First-principles data

## hexagonal W3Ru3AlSi2 (space group P-62m, no. 189), external pressure of 4 GPa
PBE results
lattice constant a: 6.123 Å
lattice constant c: 3.968 Å
density: 12.09 g/cm³
mean distance to the nearest neighbour: 2.456 Å
shortest distance from W to its first shell of neighbours: 2.677 Å
longest distance from W to its first shell of neighbours: 3.384 Å